La2TeSeS [P2/m] by PET-OMat-S+D3(BJ) (machine-learned potential) -> bulk modulus 28 GPa
Cu2AlInSe4 [I-4] by DFT (r2SCAN) -> bulk modulus 66 GPa
ordered PbSe0.5S0.5 [C2/m] by PET-OMAD-S (machine-learned potential) -> bulk modulus 50 GPa
TaMoIr2 [I-4m2] by MACE-MPA-0 (machine-learned potential) -> bulk modulus 279 GPa
MgZnY4Sc2N2 [I4/mmm] by SevenNet-l3i5 (machine-learned potential) -> bulk modulus 78 GPa
Sc2ZrGa [P4/mmm] by DFT-PBEsol -> bulk modulus 80 GPa
InSnO3 [P-31m] by HSE06+D3(BJ) -> bulk modulus 101 GPa
ordered CdS0.4Te0.6 [I-4m2] by Stillinger-Weber (force field) -> bulk modulus 48 GPa
CaPd2Sn [R-3m] by DFT-PBEsol -> bulk modulus 50 GPa
ordered W0.5Mo0.5Ru [Pmmm] by DFT (r2SCAN) -> bulk modulus 311 GPa
Pb2CdSnS4 [R-3m] by DFT-PBEsol -> bulk modulus 66 GPa
Fr2Na3Br4Cl [C2/m] by DFT-PBEsol -> bulk modulus 17 GPa